Simulation summary

cubic MgEu (Pm-3m), uniaxially strained by -3% along [001]; PET-OMat-S (machine-learned potential); energy relative to the unstrained cell 1.441 meV/atom; uniaxial stress, positive in tension -0.490 GPa
orthorhombic K2TaBiO6 (Amm2); PBEsol (remark: doubtful); density of states within about 0.2 eV of the Fermi level 0.145 states/eV per atom
HfPtSi (F-43m); PBEsol; elastic constant C44 88.86 GPa; Poisson's ratio (Hill average) 0.319; longitudinal speed of sound in a polycrystal 4.754 km/s; transverse speed of sound in a polycrystal 2.454 km/s; elastic Debye temperature 309.6 K
tetragonal In3PAs2 (I-4m2); PBE+D3(BJ); formation energy -0.19 eV per atom
trigonal Hf2ZrS5Se (P3m1), biaxial ε_∥ = +0.75%, (0001) plane; r²SCAN+D3(BJ); mean electron effective mass 0.76 electron masses
rhombohedral Sr3IrFeO6 (R-3c); r2SCAN; largest spin moment on one atom 4.000 μB
trigonal Ni2In3 (P-3m1), biaxial ε_∥ = +0.5%, (11-20) plane; WC; density of states within about 0.2 eV of the Fermi level 0.330 states/eV per atom
La2MgSnO6 (P4/mmm); MACE-MPA-0 (machine-learned potential); lowest optical phonon at the zone centre (negative if imaginary) -103.3 cm⁻¹
monoclinic ordered WGe0.75Si1.25 (Cm); PBE; density of states within about 0.4 eV of the Fermi level 0.191 states/eV per atom
orthorhombic HfSnO4 (Cmmm), biaxial ε_∥ = +2.4%, (001) plane; PBEsol; lowest optical phonon at the zone centre (negative if imaginary) 120.3 cm⁻¹
hexagonal Na3Cl2Br (P-6m2); PBE; lattice constant a 4.010 Å; lattice constant c 10.64 Å; density 2.463 g/cm³; mean distance to the nearest neighbour 2.892 Å
rhombohedral ordered SnS0.5Se0.5 (R-3m), biaxial ε_∥ = -1.5%, (11-20) plane; PBE (remark: without LO-TO splitting); highest zone-center phonon frequency 188 cm⁻¹
tetragonal GeBiGaS4 (I-4m2); PBE; formation energy -0.20 eV per atom
hexagonal ordered W0.5Mo0.5O2 (P-6m2); rev-vdW-DF2 (remark: without LO-TO splitting); highest zone-center phonon frequency 716 cm⁻¹
Co3Fe (P-6m2); r2SCAN; net magnetic moment 2.01 μB per atom
monoclinic ordered Hf0.5Zr0.5SSe (C2), ordered, space group C2, 50% unlike pairs; PBEsol; volume 29.9 Å³ per atom
NaBiTi2O6 (I-42m); PBE; formation energy -2.33 eV per atom
tetragonal ordered CoGe0.4Si0.6 (P4/mmm), under an applied pressure of 6 GPa; PBEsol; net magnetic moment 0.25 μB per atom
rhombohedral Sb2Se2Te (R3m), using the Ga2Se2Te cell parameters; LDA; density of states within about 0.2 eV of the Fermi level 0.224 states/eV per atom
Pb3S2Se (I4/mmm), +1.5% uniaxial strain along [001]; r2SCAN; lattice constant a 4.270 Å; lattice constant c 18.39 Å; density 7.573 g/cm³; mean distance to the nearest neighbour 3.000 Å; shortest distance from Se to its first shell of neighbours 3.019 Å; longest distance from Se to its first shell of neighbours 3.129 Å
tetragonal ordered Hf0.5Zr0.5N (P4/mmm); revPBE; density of states within about 0.2 eV of the Fermi level 0.301 states/eV per atom; mean Fermi velocity 10.40 10⁵ m/s
trigonal MgPb5Se3Te3 (P3m1); PBE+D3(BJ); volume 39.2 Å³ per atom
MoSeTe, sheet, +1.5% uniaxial strain in its plane, at right angles to a shortest lattice vector, other dimensions held; PBE; mean electron effective mass 0.57 electron masses
rhombohedral ZnGeN2 (R-3m); PBE+D3; elastic constant C13 80.72 GPa; elastic constant C33 394.6 GPa; elastic constant C44 45.70 GPa; Poisson's ratio (Hill average) 0.299; longitudinal speed of sound in a polycrystal 6.713 km/s; transverse speed of sound in a polycrystal 3.596 km/s
monoclinic Ti8CN3 (P2/m); PBEsol; density of states within about 0.4 eV of the Fermi level 0.538 states/eV per atom
monoclinic Sn2Si4C5Ge (Pm), uniaxially strained by +2.4% along [100], zero transverse strain; r2SCAN; mean distance to the nearest neighbour 2.000 Å; shortest distance from Sn to its first shell of neighbours 2.125 Å; longest distance from Sn to its first shell of neighbours 2.452 Å
Hf2VSe6, 2D sheet, in-plane ε_xx = ε_yy = +1%; PBE; mean distance to the nearest neighbour 2.611 Å; height between the outermost atoms 3.196 Å; shortest distance from V to its first shell of neighbours 2.564 Å; longest distance from V to its first shell of neighbours 2.574 Å
Pt7Ag (Fm-3m); r²SCAN+SOC; formation energy 0.00 eV per atom
rhombohedral CdPbSeTe (R3m); PBE; formation energy -0.42 eV per atom
rhombohedral ordered ScIn0.5Ga0.5O3 (R3), ordered, space group R3, 62% unlike pairs; PBE; volume 11.8 Å³ per atom
monoclinic MnFeCo2 (P2/m); PBEsol; net magnetic moment 2.12 μB per atom
RuPtRh2Al8 (C2/m); r2SCAN (remark: doubtful: it includes the strain energy of another functional's geometry); formation energy -0.70 eV per atom